Simulation summary

Mn₆C₂O (space group P4̄2₁m, no. 113); HSE12 (remark: doubtful: it includes the strain energy of another functional's geometry); energy relative to the P42/mnm order -55.36 meV/atom